Calculated properties

[r²SCAN] CoNi5 (Cmmm) (remark: without LO-TO splitting): highest optical phonon frequency at Γ = 297 1/cm
[SevenNet-0 (machine-learned potential)] ReIn (P6/mmm, #191), at the lattice parameters of MnIn (remark: without LO-TO splitting): highest optical phonon frequency at Γ = 190 1/cm
[r²SCAN] Hg3In3As2PSe3 (Cm, #8), (010) plane strained biaxially by +4.5%, remaining dimensions unchanged (remark: without LO-TO splitting): highest optical phonon frequency at Γ = 282 1/cm
[EAM (force field)] NiCu3Ag2 (P-3m1, #164) (remark: without LO-TO splitting): highest optical phonon frequency at Γ = 260 1/cm
[PET-MAD-S 1.6+D3(BJ) (machine-learned potential)] Cu2CdSiSSe3 (Cm), +0.8% uniaxial strain along [100] (remark: without LO-TO splitting): highest optical phonon frequency at Γ = 451 1/cm
[r²SCAN] Ba4Ge3O10 (I4/mmm) (remark: without LO-TO splitting): highest optical phonon frequency at Γ = 599 1/cm
[r²SCAN+D3(BJ)] YAP (YAlO3), uniaxially strained by +1.2% along [100] (remark: without LO-TO splitting): highest optical phonon frequency at Γ = 740 1/cm
[HSEsol] BaAg2 (P6/mmm) (remark: without LO-TO splitting): highest optical phonon frequency at Γ = 129 1/cm
[r²SCAN] AgAlSnS4 (I-4, #82), (001) plane strained biaxially by +1.6%, remaining dimensions unchanged (remark: without LO-TO splitting): highest optical phonon frequency at Γ = 440 1/cm
[LDA] GaSnSe3 (P-31m) (remark: without LO-TO splitting): highest optical phonon frequency at Γ = 235 1/cm
[GGA-PBEsol] Hf2Mo2CN2 (Imm2, #44), at the lattice parameters of Hf2Nb2CN2 (remark: without LO-TO splitting): highest optical phonon frequency at Γ = 598 1/cm
[GGA-PBEsol] GeSiC2 (R3m, #160), at 5 gigapascals (remark: without LO-TO splitting): highest optical phonon frequency at Γ = 954 1/cm